Computed values

formula & symmetry & case & functional & result \\
\hline
Tl₂CdGeTe₄ & #121 & (110) surface plane & the study of adsorption in HSE06 (starting from r2SCAN+rVV10's structures) & CO adsorption energy (HSE06) -0.02 eV \\
Ag₈Cu₈Zn₇HfSn₈Se₃₂ & #1 & - & r2SCAN+rVV10 & modulus of elasticity in shear 17 GPa; elastic modulus 46 GPa \\
Ag₃BiSe₄ & #14 & - & r2SCAN+rVV10 & net magnetization 0.00 μ_B/atom \\
ordered Zr₀.₇₅Ti₀.₂₅O₂ & #121 & Mg interstitial & the study of a defect (r2SCAN, against HSE06's band edges) & mid-gap defect formation energy in the most favourable chemical-potential limit 0.78 eV; midgap interstitial formation energy E_form relative to the elemental phase -1.51 eV \\